Calculated properties

Task: estimate the revPBE result for a (0001)-oriented surface of gadolinium chloride (GdCl3) (space group P63/m) (thickness t = 4.0 Å) (remark: doubtful: it includes the strain energy of another functional's geometry).
Answer: surface energy -0.15 J/m2

Q: What does PW91 give for a (100)-oriented surface of lithium tetrabromoaluminate (LiAlBr4) (space group Cmmm) (thickness t = 12.6 Å) (remark: doubtful: it includes the strain energy of another functional's geometry)?
A: The surface energy is 0.36 J/m2.

Task: estimate the r²SCAN result for the (100) surface of MgSb2O6 (space group P42/mnm) (4.7 Å film).
Answer: surface energy 1.51 J/m2

Q: What does PET-MAD-S 1.6 (machine-learned potential) give for a wurtzite indium antimonide(10-10) slab (space group P63mc) (thickness t = 12.1 Å)?
A: The surface energy is 0.40 J/m2.

Q: What does PET-OMAD-S (machine-learned potential) give for a Hf2CN(10-10) slab (space group R-3m) (thickness t = 5.5 Å)?
A: The surface energy is 3.51 J/m2.

Q: What does DFT-LDA give for the (100) surface of YAl4N5 (space group C2/m) (8.7 Å film) (remark: doubtful: it includes the strain energy of another functional's geometry)?
A: The surface energy is 2.70 J/m2.

Task: estimate the GGA-PBE result for the (010) surface of TiIrO4 (space group Cmmm) (9.8 Å film).
Answer: surface energy 0.84 J/m2

Q: What does PET-OMat-S (machine-learned potential) give for the (11-20) surface of Ti4CN3 (space group R-3m) (7.5 Å film)?
A: The surface energy is 2.83 J/m2.